Relaxed structures from a DFT study of Cu at the Σ3 (111)[1-10] symmetric tilt grain boundary (coherent twin) in fcc Al

They can include metastable forms and reference structures, such as a clean host or a free molecule. Learned potentials proposed many of the starting structures, and made any amorphous part.

A bicrystal and its third vector (Al143Cu), relaxed in r2SCAN:
144
Lattice="8.4739 4.8924 0 -8.4739 4.8924 0 0 0 27.7673" pbc="T T T"
Al -2.112 1.228 0.003
Al 0.713 1.226 0.003
Al -6.349 3.674 0.003
Al -3.523 3.674 0.003
Al -0.698 3.672 0.003
Al 2.127 3.673 0.003
Al 4.949 3.673 0.003
Al -4.936 6.12 0.003
Al -2.111 6.119 0.003
Al 0.713 6.12 0.003
Al 3.538 6.121 0.003
Al -0.7 8.565 0.003
Al -0.698 0.411 2.329
Al -4.936 2.86 2.327
Al -2.111 2.859 2.329
Al 0.715 2.857 2.327
Al 3.538 2.858 2.329
Al -6.349 5.304 2.329
Al -3.524 5.304 2.329
Al -0.7 5.304 2.329
Al 2.126 5.304 2.329
Al 4.949 5.304 2.329
Al -2.113 7.75 2.327
Al 0.713 7.751 2.329
Al -3.524 2.043 4.641
Al -0.699 2.042 4.641
Al 2.125 2.043 4.641
Al -7.762 4.488 4.643
Al -4.936 4.488 4.641
Al -2.11 4.488 4.643
Al 0.714 4.488 4.641
Al 3.538 4.49 4.643
Al 6.362 4.488 4.641
Al -3.523 6.935 4.641
Al -0.699 6.935 4.641
Al 2.126 6.935 4.641
Al -2.111 1.227 6.951
Al 0.714 1.226 6.956
Al -6.349 3.674 6.956
Al -3.522 3.674 6.956
Al -0.698 3.673 6.955
Al 2.127 3.674 6.956
Al 4.949 3.674 6.956
Al -4.936 6.12 6.958
Al -2.111 6.118 6.956
Al 0.714 6.12 6.951
Al 3.538 6.121 6.955
Al -0.7 8.565 6.955
Al -0.699 0.412 9.268
Al -4.935 2.863 9.271
Al -2.111 2.857 9.268
Al 0.718 2.856 9.271
Al 3.538 2.854 9.278
Al -6.345 5.306 9.278
Al -3.526 5.306 9.278
Al -0.698 5.305 9.268
Al 2.125 5.304 9.268
Al 4.952 5.304 9.268
Al -2.115 7.748 9.271
Al 0.714 7.749 9.268
Al -0.687 2.037 11.58
Al 2.149 2.029 11.607
Al -3.524 2.054 11.58
Al -7.768 4.484 11.571
Al -4.935 4.515 11.607
Al -2.103 4.484 11.571
Al 0.724 4.482 11.58
Al 3.539 4.498 11.571
Al 6.353 4.482 11.58
Al -3.546 6.922 11.607
Al -0.709 6.93 11.58
Al 2.127 6.947 11.58
Al -2.111 1.227 13.887
Al 0.754 1.221 13.887
Al 2.151 3.642 13.887
Al 4.926 3.642 13.887
Al -6.333 3.711 13.887
Al -3.538 3.711 13.887
Al -0.693 3.671 13.887
Cu -4.935 6.12 13.887
Al -2.15 6.114 13.887
Al 0.714 6.12 13.887
Al 3.539 6.125 13.887
Al -0.703 8.563 13.887
Al -0.688 2.037 16.194
Al 2.149 2.03 16.168
Al -3.524 2.054 16.194
Al -7.768 4.484 16.204
Al -4.935 4.515 16.167
Al -2.103 4.484 16.204
Al 0.724 4.482 16.194
Al 3.539 4.498 16.203
Al 6.353 4.482 16.194
Al -3.546 6.922 16.167
Al -0.709 6.93 16.194
Al 2.127 6.947 16.194
Al -0.699 0.413 18.506
Al -4.936 2.863 18.503
Al -2.111 2.857 18.506
Al 0.718 2.856 18.503
Al 3.538 2.854 18.496
Al -6.345 5.306 18.496
Al -3.526 5.306 18.496
Al -0.698 5.305 18.506
Al 2.125 5.304 18.506
Al 4.952 5.304 18.506
Al -2.115 7.748 18.503
Al 0.714 7.749 18.506
Al -2.111 1.227 20.823
Al 0.714 1.226 20.818
Al -6.349 3.674 20.818
Al -3.522 3.674 20.818
Al -0.698 3.673 20.819
Al 2.127 3.674 20.818
Al 4.949 3.674 20.818
Al -4.936 6.12 20.816
Al -2.111 6.118 20.818
Al 0.714 6.12 20.823
Al 3.538 6.121 20.819
Al -0.7 8.565 20.819
Al -3.524 2.043 23.132
Al -0.699 2.042 23.132
Al 2.125 2.043 23.132
Al -7.762 4.488 23.131
Al -4.936 4.488 23.132
Al -2.11 4.488 23.131
Al 0.714 4.489 23.132
Al 3.538 4.49 23.131
Al 6.362 4.489 23.132
Al -3.523 6.935 23.132
Al -0.699 6.935 23.132
Al 2.126 6.935 23.132
Al -0.698 0.411 25.444
Al -4.936 2.86 25.446
Al -2.111 2.859 25.444
Al 0.715 2.857 25.446
Al 3.538 2.858 25.445
Al -6.349 5.304 25.445
Al -3.524 5.304 25.445
Al -0.7 5.304 25.444
Al 2.126 5.304 25.444
Al 4.949 5.304 25.444
Al -2.113 7.75 25.446
Al 0.713 7.751 25.444

A bicrystal and its third vector (Al59Cu), relaxed in r2SCAN:
60
Lattice="4.237 2.4462 0.0001 -5.6493 4.8924 0 0.0003 0.0004 27.7174" pbc="T T T"
Al 0.701 1.221 0.001
Al -3.536 3.667 0.001
Al -0.711 3.667 0.001
Al 2.114 3.666 0.001
Al -2.125 6.114 0.001
Al -2.121 2.853 2.331
Al 0.703 2.854 2.329
Al 3.527 2.853 2.327
Al -3.534 5.3 2.329
Al -0.709 5.3 2.331
Al -0.704 2.043 4.638
Al 2.122 2.042 4.638
Al -4.939 4.486 4.638
Al -2.115 4.487 4.64
Al 0.709 4.488 4.64
Al 0.704 1.223 6.96
Al -3.529 3.67 6.954
Al -0.705 3.672 6.954
Al 2.118 3.669 6.955
Al -2.12 6.116 6.955
Al -2.11 2.855 9.268
Al 0.711 2.856 9.276
Al 3.533 2.856 9.281
Al -3.528 5.304 9.276
Al -0.702 5.308 9.268
Al -0.684 2.031 11.602
Al 2.098 2.029 11.594
Al -4.941 4.511 11.602
Al -2.091 4.492 11.562
Al 0.724 4.509 11.563
Cu 0.725 1.238 13.86
Al -3.528 3.71 13.86
Al -0.674 3.66 13.86
Al 2.14 3.654 13.86
Al -2.127 6.148 13.86
Al -0.683 2.031 16.117
Al 2.098 2.029 16.126
Al -4.941 4.511 16.118
Al -2.091 4.492 16.157
Al 0.724 4.509 16.157
Al 0.711 2.856 18.444
Al 3.533 2.856 18.439
Al -3.528 5.304 18.444
Al -2.11 2.855 18.451
Al -0.702 5.308 18.452
Al 0.705 1.223 20.76
Al -3.528 3.671 20.766
Al -0.704 3.672 20.766
Al 2.118 3.67 20.765
Al -2.119 6.117 20.765
Al -0.703 2.043 23.082
Al 2.123 2.042 23.082
Al -4.939 4.487 23.082
Al -2.114 4.488 23.08
Al 0.71 4.489 23.08
Al -2.12 2.853 25.389
Al 0.704 2.854 25.391
Al 3.528 2.853 25.393
Al -3.533 5.3 25.391
Al -0.708 5.3 25.389

A bicrystal and its third vector (Al23Cu), relaxed in r2SCAN:
24
Lattice="2.8246 0 -0.0001 0 4.8924 0.0002 -0.0011 0.0013 27.5945" pbc="T T T"
Al 0.712 1.22 0.003
Al 2.124 3.671 0.003
Al 2.123 0.404 2.341
Al 0.711 2.855 2.334
Al 2.123 2.035 4.645
Al 0.711 4.479 4.651
Al 0.711 1.232 6.967
Al 2.123 3.679 6.975
Al 2.123 0.42 9.285
Al 0.711 2.851 9.299
Al 0.71 4.503 11.553
Al 2.123 2.028 11.675
Cu 0.71 1.218 13.8
Al 2.123 3.776 13.8
Al 2.123 2.029 15.926
Al 0.71 4.503 16.048
Al 2.122 0.421 18.316
Al 0.71 2.852 18.302
Al 0.71 1.233 20.634
Al 2.122 3.68 20.626
Al 2.122 2.037 22.955
Al 0.71 4.48 22.95
Al 2.122 0.406 25.259
Al 0.71 2.857 25.267
